DFT results

- rutile titanium dioxide (#136), Cᵢ: r²SCAN (remark: a lower state may be missing) number of unpaired electrons in the +4 charge state 0.0, number of unpaired electrons in the +3 charge state 1
- A-lanthanum oxide, Kᵢ: r²SCAN (remark: a lower state may be missing) number of unpaired electrons in the +1 charge state 0.0, number of unpaired electrons in the 0 charge state 1, μ_K in the PAW sphere at defect charge state q = 0 0.00 Bohr magnetons
- BN (F-43m), interstitial W: r²SCAN (remark: the spin is unsure; a lower state may be missing) number of unpaired electrons in the +3 charge state 1, number of unpaired electrons in the +2 charge state 0.0, number of unpaired electrons in the +1 charge state 1, number of unpaired electrons in the 0 charge state 0.0, number of unpaired electrons in the -2 charge state 0.0, μ_W in the PAW sphere at defect charge state q = +3 0.85 Bohr magnetons
- 3C-gallium phosphide, Sn_P: r²SCAN number of unpaired electrons in the +1 charge state 0.0, number of unpaired electrons in the 0 charge state 1, number of unpaired electrons in the -1 charge state 0.0, μ_Sn in the PAW sphere at defect charge state q = 0 0.20 Bohr magnetons
- fluorite ceria, Mo_Ce: r²SCAN (remark: the spin is unsure) number of unpaired electrons in the +2 charge state 0.0, number of unpaired electrons in the 0 charge state 2, μ_Mo in the PAW sphere at defect charge state q = 0 0.87 Bohr magnetons
- Si2ON2 (Cmc21), B on N's site: r²SCAN number of unpaired electrons in the -2 charge state 0.0, μ_B in the PAW sphere at defect charge state q = +3 0.24 Bohr magnetons, μ_B in the PAW sphere at defect charge state q = +1 0.24 Bohr magnetons, μ_B in the PAW sphere at defect charge state q = -1 0.32 Bohr magnetons
- γ-indium monoselenide, Si_Se, at the 3a Wyckoff position with 3 In nearest neighbours, average distance 2.65 Å: r2SCAN+rVV10 number of unpaired electrons in the 0 charge state 0.0, number of unpaired electrons in the -1 charge state 1, μ_Si in the PAW sphere at defect charge state q = -1 0.19 Bohr magnetons
- YAl3N4 (Cm), As on Y's site, an ordered alloy: r²SCAN number of unpaired electrons in the +2 charge state 0.0, number of unpaired electrons in the +1 charge state 1, number of unpaired electrons in the 0 charge state 0.0